r2SCAN+rVV10 gives PtRh3Te8 [C2/m] a formation energy from the elements of -0.5 eV per atom. r2SCAN+rVV10 gives rhombohedral SrLaPS [R3m, no. 160] a formation energy from the elements of -2.1 eV per atom. r2SCAN+rVV10 predicts that monoclinic Rb2CeCl4F2 [C2/m, no. 12] has a formation energy from the elements of -2.8 eV per atom. r²SCAN predicts that orthorhombic Mg6Ni2Rh [Immm, no. 71] has a formation energy from the elements of -0.2 eV per atom. r²SCAN predicts that monoclinic Sr2Cd(BO3)2 [C2/m, no. 12] has a formation energy from the elements of -2.7 eV per atom. r2SCAN+rVV10 gives C8HCsN4O2 [P-1] a formation energy from the elements of -0.2 eV per atom. r2SCAN+rVV10 gives triclinic Sc(NH3)Br3 [P-1, no. 2] a formation energy from the elements of -1.2 eV per atom. r²SCAN gives monoclinic Y8Cu2S [C2/m, no. 12] a formation energy from the elements of -0.5 eV per atom.